Calculated properties

## H/Si<sub>0.5</sub>Ge<sub>0.5</sub>(100)-(2×1) at a coverage of one H on each dimer atom, etch step (*Ge)(*GeH)(*Si)SiF + HF(g) → (*Ge)(*GeH)SiF2 + *SiH (HF breaking the Si-Si back bond), 1.22 nm² surface cell, reaction at Si breaking its 2.36 Å bond, initial-state bond distances 1.61 Å (F), 2.36 Å (Si), 2.40 Å (Ge) and 2.46 Å (Ge)
transition-state theory on HSE06-D3(BJ)//r2SCAN+rVV10 results
remark: r2SCAN+rVV10 missed its lab check on barriers; one random arrangement of the alloy
log₁₀ of the barrier-crossing rate (s⁻¹ per free site) from the gas phase at 25 °C and 1 Torr: -19.1
log₁₀ of the barrier-crossing rate (s⁻¹ per free site) from the gas phase at 250 °C and 1 Torr: -9.6
log₁₀ of the barrier-crossing rate (s⁻¹ per free site) from the gas phase at 600 °C and 1 Torr: -4.4
log10 k (k in s⁻¹, reaction from the adsorbed state, 25 °C): -14.4
log10 k (k in s⁻¹, reaction from the adsorbed state, 250 °C): -2.9
log10 k (k in s⁻¹, reaction from the adsorbed state, 600 °C): 3.3

## Ge(100)-2×1 with both atoms of every dimer capped by a single H, reaction Ge-H* + AlMe2(OiPr) → Ge-AlMe(OiPr)* + CH4 (ligand exchange on a hydrogen-ended surface), slab model with a 1.28 nm² lateral cell
r2SCAN+rVV10 results
remark: not checked against measurements
ΔE‡ (from the adsorbed state): 0.94 eV
transition-state energy relative to the separated reactants: 0.32 eV
reverse activation energy from the adsorbed products: 1.56 eV
overall barrier height, largest energy difference between any state and a later, higher one, counting desorption: 0.94 eV

## B-substituted wurtzite GaN (8.33% cation-site substitution), (0001) layer biaxially strained by -3%, one Ga<sub>44</sub>B<sub>4</sub>N<sub>48</sub> quasirandom cell, no configurational averaging
LDA results
remark: not checked against measurements; functionals disagree widely
electromechanical coupling factor kt²: 0.2 %

## gas-phase dissociation GaMe2(OPh) → GaMe(OPh) + CH3
r2SCAN-D4//ωB97X-D3(BJ) results
remark: not checked against measurements
D_0: 2.96 eV

## fluorinated monoclinic HfO2(-111), with 18.3 F per nm², ligand transfer F* + AlCl(CH3)2 → CH3* + AlFCl(CH3), which hands CH3 to a top Hf atom (originally bonded to 5 F and 3 O), 1.31 nm² cell
HSE06-D3(BJ)//r2SCAN+rVV10 results
remark: r2SCAN+rVV10 missed its lab check on barriers; a higher saddle may lie on the way; other bonds change too; the barrier may be largely the molecule's release from another site; the starting site has a lower form; the surface is metastable, as it has a lower form
barrier height measured from the adsorbed state: 1.10 eV
transition-state energy relative to the separated reactants: -0.48 eV
reverse activation energy from the adsorbed products: 0.72 eV
maximum energy climb along the path through desorption, from any state to a later one: 1.89 eV

## an isolated pair of neutral Ge and Os atoms, lowest electronic state found, positive if the Os end is positive
scalar-relativistic r2SCAN results
electric dipole moment μ(r = 1.4 Å): -0.75 D
electric dipole moment μ(r = 1.5 Å): -0.14 D
electric dipole moment μ(r = 1.6 Å): 0.55 D
electric dipole moment μ(r = 1.8 Å): 0.86 D
electric dipole moment μ(r = 2 Å): 0.76 D

## 5-layer stack of BN in Ab Ba Ab Ba Ab stacking, registry given bottom first, anions in caps
r2SCAN+rVV10 results
remark: not checked against measurements
avg. ESP at layer 2 atoms minus avg. ESP at layer 1 atoms (bottom-up numbering): 26.2 mV
number of electrons transferred per unit area from layer 1 to layer 2 above it: -0.17 ×10¹² cm⁻²
avg. ESP at layer 3 atoms minus avg. ESP at layer 2 atoms (bottom-up numbering): 1.9 mV
number of electrons transferred per unit area from layer 2 to layer 3 above it: -0.01 ×10¹² cm⁻²
avg. ESP at layer 4 atoms minus avg. ESP at layer 3 atoms (bottom-up numbering): -1.9 mV
number of electrons transferred per unit area from layer 3 to layer 4 above it: 0.01 ×10¹² cm⁻²

## amorphous In-Ga oxide (In:Ga = 1:2), O atom (bonded to 1 In and 2 Ga; 3.11 Å from the defect) at an O vacancy holding two H (charge +2; as one H on metal and a hydroxyl; the missing O was bonded to 1 In and 2 Ga; nearest metals Ga at 1.8 Å, In at 2.1 Å, Ga at 2.2 Å, In at 3.3 Å and Ga at 3.6 Å)
LAK on r2SCAN geometries results
remark: such values missed their lab check; a learned potential made the glass; the structure isn't a minimum in HSE06
NQCC C_Q for ¹⁷O: 5.65 MHz

## CO<sub>2</sub> on clean Cu(111), coverage 1.14 × 10¹⁴ cm⁻², molecular state
r2SCAN+rVV10 results
surface distortion energy: 0.00 eV
adsorbate deformation energy: 0.00 eV
ΔE<sub>int</sub> of the deformed adsorbate and slab: -0.22 eV
E<sub>ads</sub>,nl (nonlocal dispersion part of the adsorption energy): -0.14 eV
change in zero-point energy upon adsorption: 0.00 eV
largest harmonic wavenumber of the adsorbed species: 2386 cm^-1

## alpha-cristobalite SiO<sub>2</sub> (101) surface carrying 4.9 × 10¹⁴ NH<sub>2</sub>/cm², band of the scissor of NH2 bonded to Hf and Si (mixed with the scissor of NH2 bonded to Si; 2 modes per cell) at the reacting site after the step N-H* + HfCl4 → N-HfCl3* + HCl, computational cell 1.6 nm² in area
GGA-PBEsol results
remark: not checked against measurements; one of several forms of this termination; the product may have lower forms
per-cell infrared absorption intensity for light polarized normal to the surface: 18 km/mol

## SiO<sub>2</sub> on the Si<sub>3</sub>N<sub>4</sub> substrate in model 2, N atom (bonded to 3 Si at 1.71 to 1.78 Å; 1.8 Å from the defect's centre; 0.6 Å into the amorphous Si3N4 from the interface) at a Si dangling bond (backed by three N) (charge 0; spin moment 1 μB; 2.3 Å into the amorphous Si3N4 from the interface) in a stack
r2SCAN ΔSCF on HSE06 geometries results
remark: atoms' shifts narrowly missed their lab check; one small model of the interface; the mean of any spin-split line
N 1s core-level shift with respect to the mean binding energy in the interior of a-Si<sub>3</sub>N<sub>4</sub> without the defect: 0.34 eV

## CF<sub>4</sub>/β-Si<sub>3</sub>N<sub>4</sub>(0001) with 6.0 NH<sub>2</sub> and 6.0 NH per nm², coverage 0.67 × 10¹⁴ cm⁻², molecular state
r2SCAN+rVV10 results
smallest interatomic distance between non-bonded adsorbate F and surface H atoms: 2.49 Å
largest-magnitude change in C-F bond length on adsorption (signed): -0.010 Å

## gas-phase dissociation Se(NEtMe)(OH) → Se(OH) + NEtMe
ωB97M-V//ωB97X-D3(BJ) results
remark: not checked against measurements
D_0: 2.19 eV

## gas-phase dissociative electron attachment e⁻ + i-C3F7OCH3 → CH3OC(CF3)2 + F⁻, parent molecule: heptafluoroisopropyl methyl ether
B2GP-PLYP-D3(BJ)//ωB97X-D3(BJ) results
remark: not checked against measurements
thermodynamic threshold energy at 0 K: 1.27 eV

## Sc-substituted wurtzite AlN (33.3% cation-site substitution), cell and ions relaxed to zero stress, single Al<sub>32</sub>Sc<sub>16</sub>N<sub>48</sub> SQS cell
HSE06 results
remark: the same calculation in r2SCAN+rVV10 missed its lab check
ε<sub>xx</sub>^∞ (x ⊥ c): 4.73
electronic dielectric constant along [0001]: 4.96

## gaseous NHMe⁻, singlet, anion of: methylaminyl radical
ωB97X-D3(BJ) results
zero-point energy: 1.287 eV
ω<sub>min</sub> (harmonic): 315 cm^-1
highest harmonic frequency: 3382 cm^-1

## vdW heterobilayer (top layer SnSe<sub>2</sub>, bottom layer HfSe<sub>2</sub>, 0° twist, AbC AbC stacking), site letters run upward, cations lowercase and anions uppercase, layers constrained to equal in-plane lattice constants
rev-vdW-DF2 with spin-orbit coupling results
remark: not checked against measurements
absolute Γ-point VBM position (referenced to the vacuum above): -5.681 eV
VBM weight on layer 1 from the bottom: 96 %
VBM weight on layer 2 from the bottom: 4 %
CBM energy at the M point referenced to the top-surface vacuum level: -5.417 eV
fraction of the CBM probability density in layer 1 from the bottom: 39 %
fraction of the CBM probability density in layer 2 from the bottom: 61 %

## aqueous conversion of [Ag(C6H5N3)(H2O)3]⁺ (roughly tetrahedral, singlet, ligand bound by 1 ring N, protonated at ring N) to [Ag(C6H5N3)(H2O)2]⁺ (T-shaped, singlet, ligand bound by 1 ring N, protonated at ring N), balanced by liquid water; ligand, in any protonation state: benzotriazole
LC-ωPBE-D3(BJ)/SMD//B3LYP-D4 with no outer waters results
remark: not checked against measurements; a structure keeps a stray imaginary mode
change in standard Gibbs free energy at 25 °C: -25.0 kJ/mol

## a regular Al-O bond near the interface of amorphous Al2O3 on amorphous In3GaZn2O8, 0.1 Å into the amorphous In3GaZn2O8 from interface 1, total charge 0, reaction: Al-O + H2 → Al-H + H-O
r2SCAN+rVV10 results
remark: one path at one site in one model; not checked against measurements
E<sub>TS</sub> − E<sub>IS</sub>: 2.19 eV
activation energy of the reverse reaction: 0.97 eV
E<sub>FS</sub> − E<sub>IS</sub>: 1.22 eV

## amorphous-phase InGaZnO<sub>4</sub>, O atom (neighbours Ga at 1.81 Å (which has 4 O), Ga at 1.86 Å (4 O), In at 2.23 Å (6 O); 2.62 Å from the defect) at an O vacancy (charge +2; the missing O was bonded to 1 In, 1 Ga and 2 Zn; nearest metals Zn at 1.9 Å, Ga at 2.1 Å, Zn at 2.5 Å, In at 3.0 Å and Ga at 3.1 Å)
LAK on r2SCAN geometries results
remark: such values missed their lab check; a learned potential made the glass
NQCC C_Q for ¹⁷O: 4.85 MHz
η<sub>Q</sub>: 0.58

## Au self-diffusion along the Σ9 (221)[1-10] symmetric tilt grain boundary in fcc Au
RPBE results
remark: the same calculation in r2SCAN missed its lab check
Q along [1-10] (formation + migration): 0.51 eV
Q along [11-4] (formation + migration): 0.66 eV
activation energy in the easiest direction minus the bulk value: -0.26 eV

## atomic S adsorbed on bare Co(0001), coverage 1.19 per nm²
vdW-DF2 results
shortest interfacial S-Co bond, adsorbate S to substrate Co: 2.24 Å

## hydrogen-occupied oxygen vacancy (one H) in a-In-Ga-Zn-O, metal atomic ratio In:Ga:Zn = 2:3:1, avg. over sites
HSE06 results
remark: a learned potential made the glass; not checked against measurements; leaves out levels buried in the valence band, so may be too shallow; some of its traps are shallow in r2SCAN, and may ionise in a larger cell
occupied KS defect level relative to the CBM, charge state -1: -1.09 eV

## OH-terminated amorphous TiO<sub>2</sub> (4.1 OH nm⁻²), reaction O-H* + Hf(NMe2)4 → O-Hf(NMe2)3* + HNMe2 (Hf(NMe2)4 = tetrakis(dimethylamido)hafnium) at a full inhibitor layer of bis(dimethylamino)dimethylsilane (bound by SiMe2(NMe2)2 + H* → SiC4H12N* + C2H7N; 2.0 per nm²), less one molecule per cell,, 1.46 nm² surface unit cell, gas-phase pressure of 10 Pa
transition-state theory on r2SCAN+rVV10 results
remark: not checked against measurements; an unconfirmed saddle; one patch of a glass that a learned potential made; with estimated vibrations
Arrhenius activation energy for reaction from the adsorbed state (250 °C): 0.90 eV
log₁₀ of the Arrhenius prefactor for the surface reaction starting from the adsorbed state, in s⁻¹, at 250 °C: 13.1
log k (base 10, k in s⁻¹) for the surface reaction from the adsorbed state at 250 °C: 4.4
log10 of the backward rate constant (s⁻¹) at 250 °C: 6.4
log10 of the reactive sticking coefficient at 250 °C: -0.2

## gaseous InCl3(OMe2), name: trichloro(dimethyl ether)indium
ωB97M-V//ωB97X-D3(BJ) results
ΔE for cation relaxation from the neutral equilibrium structure: -1.07 eV
E(anion//anion) − E(anion//neutral): -1.37 eV

## clean (110) surface of RuAl, Cl atom (bonded to W, and to Ru of the surface; Cl-W 2.32 Å, Cl-surface Ru 2.41 Å) of intact adsorbed WOCl4, coverage 1.00 × 10¹⁴ cm⁻²
r2SCAN ΔSCF on r2SCAN+rVV10 geometries results
remark: not checked against measurements; at best metastable, as a reacted form is lower
Cl 2p3/2 XPS chemical shift referenced to Cl bonded to W in the free WOCl<sub>4</sub> molecule after addition of the adsorbate-free surface's work function: -2.07 eV
Cl 2p3/2 binding-energy shift excluding final-state relaxation, relative to Cl bound to W in gaseous WOCl<sub>4</sub> and aligned to the vacuum level by adding the adsorbate-free work function: 0.41 eV
final-state effect on the Cl 2p3/2 core-electron binding energy shift from Cl bonded to W in gaseous WOCl<sub>4</sub>, with energy scales aligned by adding the adsorbate-free surface's work function: -2.48 eV

## otherwise hydrogen-covered silicon (111) surface, reaction SiH3Cl(g) → SiH3* + Cl* (dissociative adsorption) at two neighbouring top atoms (bare Si and bare Si), slab model with a 1.15 nm² lateral cell
rev-vdW-DF2//r2SCAN+rVV10 results
remark: not checked against measurements
pre-reaction adsorption energy, negative when bound: -0.30 eV
E<sub>rxn</sub> (product vs. separated reactants): -2.65 eV

## pair of neutral H and Au atoms in vacuum, lowest electronic state found, relative to the separated-atom limit
scalar-relativistic LDA results
remark: not checked against measurements
interatomic potential energy U(r) at r = 0.3 Å: 524.6 eV
interatomic potential energy U(r) at r = 0.35 Å: 360.8 eV
interatomic potential energy U(r) at r = 0.4 Å: 254.5 eV
interatomic potential energy U(r) at r = 0.45 Å: 182.3 eV
interatomic potential energy U(r) at r = 0.5 Å: 132.0 eV
interatomic potential energy U(r) at r = 0.6 Å: 70.84 eV

## Ru(0001) slab with an ordered (2×2) overlayer of O adatoms in threefold hcp positions (¼ monolayer), C atom (bonded to 3 H and C; one of 3 alike) of intact adsorbed AlEt3, coverage 0.99 × 10¹⁴ cm⁻²
r2SCAN ΔSCF on r2SCAN+rVV10 geometries results
remark: its lab check passed, but had no case like this
C 1s binding energy (referenced to the Fermi level, calibrated to one measured line): 283.87 eV

## Pt in place of one Ti atom 4.0 Å below the Al-terminated Al3Ti(110) surface
r2SCAN+rVV10 on rescaled rev-vdW-DF2 geometries results
remark: the same calculation in rev-vdW-DF2 missed its lab check on pure metals
substitutional energy of Pt at the Ti site (μ_Pt and μ_Ti from the pure solids): -0.30 eV

## gas-phase abstraction reaction of H atoms with Zn(CH<sub>3</sub>)<sub>2</sub> to give Zn(CH<sub>2</sub>)(CH<sub>3</sub>) and H<sub>2</sub>
transition-state theory with Eckart tunneling on ωB97M-V//ωB97X-D3(BJ) results
decadic logarithm of the reaction rate constant in cm³ per molecule per second at 100 °C in the high-pressure limit: -15.0
decadic logarithm of the reaction rate constant in cm³ per molecule per second at 200 °C in the high-pressure limit: -14.1
decadic logarithm of the reaction rate constant in cm³ per molecule per second at 300 °C in the high-pressure limit: -13.4
decadic logarithm of the reaction rate constant in cm³ per molecule per second at 400 °C in the high-pressure limit: -12.9

## anatase TiO<sub>2</sub> co-doped with 1 Sc and 1 Ta on Ti sites per 16 formula units, minimum-energy arrangement among those tried, cell and ions relaxed to zero stress, Pmm2
GGA-PBEsol results
remark: not checked against measurements
calculated electronic band gap: 2.17 eV